Relaxed structures from a DFT study of CH2C(CH)CH2 adsorbed on Al/Ru-terminated RuAl(110)

They can include metastable forms and reference structures, such as a clean host or a free molecule. Learned potentials proposed many of the starting structures, and made any amorphous part.

A slab (Al32C4H5Ru32), relaxed in rev-vdW-DF2 with the first 32 atoms held:
73
Lattice="10.3674 0 0 -3.4558 9.7744 0 0 0 22.5" pbc="T T F"
Ru 0.864 1.222 6
Al 3.456 1.222 6
Ru 6.048 1.222 6
Al 8.639 1.222 6
Al 0 3.665 6
Ru 2.592 3.665 6
Al 5.184 3.665 6
Ru 7.776 3.665 6
Ru -0.864 6.109 6
Al 1.728 6.109 6
Ru 4.32 6.109 6
Al 6.912 6.109 6
Al -1.728 8.553 6
Ru 0.864 8.553 6
Al 3.456 8.553 6
Ru 6.048 8.553 6
Al 0 0 8.116
Ru 2.592 0 8.116
Al 5.184 0 8.116
Ru 7.776 0 8.116
Ru -0.864 2.444 8.116
Al 1.728 2.444 8.116
Ru 4.32 2.444 8.116
Al 6.912 2.444 8.116
Al -1.728 4.887 8.116
Ru 0.864 4.887 8.116
Al 3.456 4.887 8.116
Ru 6.048 4.887 8.116
Ru -2.592 7.331 8.116
Al 0 7.331 8.116
Ru 2.592 7.331 8.116
Al 5.184 7.331 8.116
Ru 0.877 1.233 10.183
Al 3.465 1.228 10.236
Ru 6.058 1.22 10.21
Al 8.633 1.216 10.23
Al 5.173 3.646 10.177
Al 0.002 3.67 10.207
Ru 2.589 3.673 10.211
Ru 7.767 3.673 10.221
Ru -0.89 6.121 10.222
Al 1.713 6.114 10.221
Ru 4.308 6.097 10.193
Ru 6.061 8.545 10.212
Al -1.719 8.551 10.235
Ru 0.868 8.557 10.203
Al 3.454 8.569 10.229
Al 6.908 6.103 10.257
Al 0.032 0.041 12.243
Al 5.147 7.305 12.188
Al 5.183 0.053 12.324
Al 1.773 2.426 12.342
Al 6.958 2.402 12.328
Ru -0.837 2.453 12.295
Ru 4.38 2.522 12.313
Al -1.699 4.876 12.287
Ru 0.861 4.867 12.306
Al 3.431 4.92 12.345
Al 0.013 7.316 12.325
Ru 2.55 7.366 12.303
Ru -0.844 9.756 12.315
Ru 6.019 4.894 12.425
Ru 4.345 9.713 12.386
Ru -2.575 7.332 12.571
C 6.669 6.071 13.951
C 5.025 8.114 14.139
C 6.385 7.463 14.295
C -2.814 8.207 14.64
H 5.03 9.139 14.555
H 7.277 5.527 14.695
H 4.246 7.527 14.65
H -2.903 9.271 14.886
H -2 7.692 15.156

A slab (Al32C4H5Ru32), relaxed in rev-vdW-DF2 with the first 32 atoms held:
73
Lattice="10.3674 0 0 -3.4558 9.7744 0 0 0 22.5" pbc="T T F"
Ru 0.864 1.222 6
Al 3.456 1.222 6
Ru 6.048 1.222 6
Al 8.639 1.222 6
Al 0 3.665 6
Ru 2.592 3.665 6
Al 5.184 3.665 6
Ru 7.776 3.665 6
Ru -0.864 6.109 6
Al 1.728 6.109 6
Ru 4.32 6.109 6
Al 6.912 6.109 6
Al -1.728 8.553 6
Ru 0.864 8.553 6
Al 3.456 8.553 6
Ru 6.048 8.553 6
Al 0 0 8.116
Ru 2.592 0 8.116
Al 5.184 0 8.116
Ru 7.776 0 8.116
Ru -0.864 2.444 8.116
Al 1.728 2.444 8.116
Ru 4.32 2.444 8.116
Al 6.912 2.444 8.116
Al -1.728 4.887 8.116
Ru 0.864 4.887 8.116
Al 3.456 4.887 8.116
Ru 6.048 4.887 8.116
Ru -2.592 7.331 8.116
Al 0 7.331 8.116
Ru 2.592 7.331 8.116
Al 5.184 7.331 8.116
Ru 0.847 1.226 10.188
Al 3.443 1.213 10.207
Ru 6.034 1.226 10.215
Al 8.629 1.209 10.233
Al 0.008 3.679 10.237
Ru 2.587 3.676 10.238
Al 5.195 3.675 10.198
Ru 7.785 3.652 10.205
Ru -0.858 6.099 10.233
Ru 4.312 6.126 10.204
Al 6.909 6.099 10.215
Ru 0.884 8.545 10.217
Ru 6.055 8.547 10.209
Al -1.728 8.561 10.201
Al 3.468 8.572 10.172
Al 1.725 6.104 10.259
Al -0.058 7.389 12.248
Ru 2.535 0.027 12.299
Al 5.137 -0.001 12.347
Al 10.31 0.018 12.344
Ru -0.845 2.44 12.304
Al 1.731 2.435 12.29
Ru 4.365 2.424 12.275
Ru 6.072 4.845 12.307
Al -1.724 4.895 12.314
Al 3.509 4.881 12.267
Ru 7.752 7.359 12.295
Ru 4.27 9.673 12.31
Al 6.961 2.391 12.353
Al 5.205 7.269 12.352
Ru 2.628 7.365 12.422
Ru 0.889 4.902 12.587
C 1.353 6.764 13.896
H 0.565 7.445 14.312
C 2.26 4.488 14.418
H 3.29 4.865 14.521
C 1.212 5.455 14.548
C -0.126 4.932 14.648
H -0.944 5.641 14.812
H 2.119 3.505 14.878
H -0.273 3.946 15.095

A slab (Al32C4H5Ru32), relaxed in rev-vdW-DF2 with the first 32 atoms held:
73
Lattice="10.3674 0 0 -3.4558 9.7744 0 0 0 22.5" pbc="T T F"
Ru 0.864 1.222 6
Al 3.456 1.222 6
Ru 6.048 1.222 6
Al 8.639 1.222 6
Al 0 3.665 6
Ru 2.592 3.665 6
Al 5.184 3.665 6
Ru 7.776 3.665 6
Ru -0.864 6.109 6
Al 1.728 6.109 6
Ru 4.32 6.109 6
Al 6.912 6.109 6
Al -1.728 8.553 6
Ru 0.864 8.553 6
Al 3.456 8.553 6
Ru 6.048 8.553 6
Al 0 0 8.116
Ru 2.592 0 8.116
Al 5.184 0 8.116
Ru 7.776 0 8.116
Ru -0.864 2.444 8.116
Al 1.728 2.444 8.116
Ru 4.32 2.444 8.116
Al 6.912 2.444 8.116
Al -1.728 4.887 8.116
Ru 0.864 4.887 8.116
Al 3.456 4.887 8.116
Ru 6.048 4.887 8.116
Ru -2.592 7.331 8.116
Al 0 7.331 8.116
Ru 2.592 7.331 8.116
Al 5.184 7.331 8.116
Ru 0.878 1.214 10.212
Al 3.465 1.22 10.235
Ru 6.051 1.226 10.203
Al 8.638 1.238 10.229
Al -0.007 3.659 10.23
Ru 2.605 3.677 10.184
Al 5.192 3.671 10.236
Ru 7.785 3.664 10.209
Ru -0.873 6.116 10.221
Al 1.729 6.114 10.207
Ru 4.317 6.116 10.211
Al 6.901 6.09 10.177
Ru 6.036 8.54 10.193
Ru 0.837 8.565 10.222
Al 3.44 8.557 10.221
Al -1.732 8.547 10.258
Al 1.759 2.485 12.244
Al 6.875 9.748 12.187
Ru 7.733 0.035 12.303
Ru 4.339 2.425 12.315
Al 6.91 2.497 12.324
Al -1.682 4.845 12.328
Ru 0.891 4.897 12.295
Al 3.501 4.87 12.342
Ru 6.107 4.965 12.313
Al 0.028 7.32 12.287
Ru 2.589 7.311 12.306
Al 5.159 7.363 12.345
Al 1.74 9.759 12.325
Ru -0.84 2.381 12.386
Ru 7.747 7.337 12.426
Ru 2.607 0.001 12.571
C -1.971 8.515 13.951
C -0.164 0.779 14.139
C 1.197 0.132 14.294
H 9.424 0.186 14.645
C 2.363 0.88 14.639
H -0.165 1.803 14.559
H -1.362 7.973 14.696
H 2.271 1.944 14.884
H 3.179 0.368 15.155

A slab (Al32C4H5Ru32), relaxed in rev-vdW-DF2 with the first 32 atoms held:
73
Lattice="10.3674 0 0 -3.4558 9.7744 0 0 0 22.5" pbc="T T F"
Ru 0.864 1.222 6
Al 3.456 1.222 6
Ru 6.048 1.222 6
Al 8.639 1.222 6
Al 0 3.665 6
Ru 2.592 3.665 6
Al 5.184 3.665 6
Ru 7.776 3.665 6
Ru -0.864 6.109 6
Al 1.728 6.109 6
Ru 4.32 6.109 6
Al 6.912 6.109 6
Al -1.728 8.553 6
Ru 0.864 8.553 6
Al 3.456 8.553 6
Ru 6.048 8.553 6
Al 0 0 8.116
Ru 2.592 0 8.116
Al 5.184 0 8.116
Ru 7.776 0 8.116
Ru -0.864 2.444 8.116
Al 1.728 2.444 8.116
Ru 4.32 2.444 8.116
Al 6.912 2.444 8.116
Al -1.728 4.887 8.116
Ru 0.864 4.887 8.116
Al 3.456 4.887 8.116
Ru 6.048 4.887 8.116
Ru -2.592 7.331 8.116
Al 0 7.331 8.116
Ru 2.592 7.331 8.116
Al 5.184 7.331 8.116
Ru 0.874 1.212 10.204
Al 3.46 1.23 10.208
Ru 6.062 1.22 10.209
Al 8.648 1.236 10.172
Al -0.014 3.644 10.212
Ru 2.575 3.664 10.197
Al 5.18 3.668 10.214
Ru 7.766 3.673 10.216
Ru -0.854 6.094 10.208
Al 1.738 6.122 10.221
Ru 4.324 6.117 10.226
Al 6.92 6.115 10.206
Al -1.729 8.54 10.207
Ru 0.863 8.555 10.22
Ru 6.034 8.565 10.228
Al 3.451 8.546 10.294
Ru 2.584 0.012 12.293
Al 5.175 0.035 12.276
Al 1.69 2.437 12.347
Ru 9.452 2.361 12.296
Ru 4.281 2.465 12.298
Al 6.861 2.468 12.325
Al -1.698 4.841 12.348
Ru 0.849 4.843 12.278
Al 3.433 4.906 12.289
Ru 6.097 4.89 12.301
Ru -2.529 7.296 12.294
Al 0.024 7.323 12.339
Al 5.261 7.325 12.341
Al -3.416 9.731 12.323
Ru 7.796 0.044 12.44
Ru 2.553 7.322 12.472
C 4.127 6.544 13.847
H 3.987 5.608 14.417
C 3.402 7.694 14.399
C 4.026 9.027 14.425
C 2.01 7.483 14.661
H 5.044 9.014 14.842
H 3.407 9.773 14.949
H 1.678 6.497 14.992
H 1.417 8.318 15.049

A slab (Al32C4H5Ru32), relaxed in rev-vdW-DF2 with the first 32 atoms held:
73
Lattice="10.3674 0 0 -3.4558 9.7744 0 0 0 22.5" pbc="T T F"
Ru 0.864 1.222 6
Al 3.456 1.222 6
Ru 6.048 1.222 6
Al 8.639 1.222 6
Al 0 3.665 6
Ru 2.592 3.665 6
Al 5.184 3.665 6
Ru 7.776 3.665 6
Ru -0.864 6.109 6
Al 1.728 6.109 6
Ru 4.32 6.109 6
Al 6.912 6.109 6
Al -1.728 8.553 6
Ru 0.864 8.553 6
Al 3.456 8.553 6
Ru 6.048 8.553 6
Al 0 0 8.116
Ru 2.592 0 8.116
Al 5.184 0 8.116
Ru 7.776 0 8.116
Ru -0.864 2.444 8.116
Al 1.728 2.444 8.116
Ru 4.32 2.444 8.116
Al 6.912 2.444 8.116
Al -1.728 4.887 8.116
Ru 0.864 4.887 8.116
Al 3.456 4.887 8.116
Ru 6.048 4.887 8.116
Ru -2.592 7.331 8.116
Al 0 7.331 8.116
Ru 2.592 7.331 8.116
Al 5.184 7.331 8.116
Ru 0.848 1.226 10.195
Al 3.447 1.207 10.209
Ru 6.044 1.229 10.209
Al 8.633 1.217 10.235
Al 0.017 3.694 10.216
Ru 2.598 3.659 10.211
Al 5.2 3.676 10.193
Ru 7.791 3.662 10.206
Ru -0.879 6.105 10.215
Ru 4.294 6.124 10.22
Al 6.897 6.104 10.213
Ru 0.88 8.542 10.216
Al -1.736 8.568 10.199
Al 3.444 8.557 10.229
Ru 6.045 8.554 10.206
Al 1.712 6.097 10.274
Al 3.492 4.838 12.246
Al -0.086 7.384 12.214
Ru 2.546 0.023 12.301
Al 10.325 0.05 12.347
Al 1.774 2.44 12.303
Ru 4.4 2.417 12.272
Al 7 2.41 12.349
Ru -0.8 2.502 12.296
Ru 6.076 4.846 12.297
Al -1.714 4.925 12.343
Al 5.174 7.284 12.338
Ru 7.72 7.375 12.287
Ru 4.311 9.733 12.314
Al 1.705 9.764 12.329
Ru 0.914 4.92 12.518
Ru 2.569 7.355 12.547
C 0.957 6.581 13.833
C 2.437 4.81 14.272
H 3.471 4.435 14.443
C 2.254 6.27 14.408
H 0.25 7.186 14.434
C 3.172 7.29 14.758
H 1.756 4.213 14.895
H 4.176 7.004 15.08
H 2.804 8.236 15.158
